Simulation summary

We ran transition-state theory on ωB97M-V//r²SCAN+rVV10 on the reaction [C2H3O2]* + Ru(EtCp)(dmpd) → dmpd* + [C2H3O2]Ru(EtCp)* (Ru(EtCp)(dmpd) = (2,4-dimethylpentadienyl)(ethylcyclopentadienyl)ruthenium) at a full inhibitor layer of acetic acid (bound by AcOH + OH* → C2H3O2* + H2O; 3.4 per nm²) on amorphous SiO2 with 4.1 OH per nm² (1.45 nm² cell, gas at 10 Pa) (remark: not checked against measurements; a higher saddle may lie on the way; crowded by its periodic images; from a constrained structure, not a true saddle; one patch of a glass that a learned potential made; the slab has a lower form; with estimated vibrations) and found that its log10 of the rate constant of the reaction from the adsorbed state in s⁻¹ (250 °C) is -15.3.